compound	system	method	remark	net per-cycle Ir growth at 300 °C [atoms/nm²]	net per-cycle Ir growth at 400 °C [atoms/nm²]
thermal ALD of Ir on Ir(111) from Ir(hfac)(CO)2, then H2O	doses: 10 Pa for 2 s then 100 Pa for 10 s, with 5 s purges, hfac: hexafluoroacetylacetonate	a mean-field microkinetic model on r²SCAN+rVV10//rev-vdW-DF2 (worse than guessing on published processes)	this model missed its lab check; the model has no sink for the precursor's carbon, so any that stays limits growth; self-limited growth	2.6	3.0